Computed values

compound; symmetry; system; method; Debye temperature from elastic constants [K]
BaSr2Sb2; P-3m1; -; PBEsol; 173.7
CaS₂Y; P4/mmm; -; LDA; 459.2
alpha-CdSO4; Pmn21; at 4 GPa; r2SCAN; 387.8
Ca₄MgSTe₄; Immm; -; SevenNet-l3i5+D3(BJ) (machine-learned potential); 255.6
NiSiY; P-6m2; -; PBEsol; 372.2
CCuNTe; R3m; -; PBEsol; 223.1
YZn₂; Imma; -; SevenNet-0 (machine-learned potential); 182.5
CSi₃Sn₂; Imm2; -; PET-OMAD-S (machine-learned potential); 317.4
Sc2InAl2N5; R-3m; -; PBEsol; 802.4
Rb2NbSeCl5; I4mm; -; PBEsol; 152.2
Ga₂InZn; R-3m; -; PBEsol; 175.1
MoN₄Ti₃; Pmmm; -; PBEsol; 780.3
Cs2RbMg3H9; R-3m; -; PET-OMAD-S+D3(BJ) (machine-learned potential); 342.1
AgPS; Pnma; -; PBEsol; 260.2
HfTiNbAu; P4mm; -; PBEsol; 258.0
CsHI₂; I4/mcm; -; HSE06; 95.16
SrZn2Pd3; P6/mmm; -; PBEsol; 319.3
CNb₃; Cmcm; -; PBEsol; 486.5
As₂Mo; C2/m; input structure in space group C2/m; r2SCAN; 442.6
Al₂BiO₈Sb; Cmmm; -; PBEsol; 604.3
Lu2N; R-3m; -; HSEsol; 272.2
Li₂PbSe₃; Imm2; -; B3LYP; 177.8
tetragonal GeP; I4mm; -; PBEsol; 446.7
AsPSiZn; Cc; -; PBEsol; 422.1
BaSBr; Immm; -; PBEsol; 142.4
Cs2AgSb; Cmcm; -; PET-OMat-S+D3(BJ) (machine-learned potential); 119.8
AlAuSe₄Si; I-4; -; PBEsol; 231.0
Mo3In; P4/mmm; -; optB88-vdW; 339.8
HfS₄Sc₂; Cmmm; -; HSE06; 415.8
AlCuNiZr; F-43m; -; PBEsol; 375.1
Hg3AsClI2; Pm; -; PBEsol; 103.0
Cl₆InTl₂Y; R3; -; HSE06; 102.4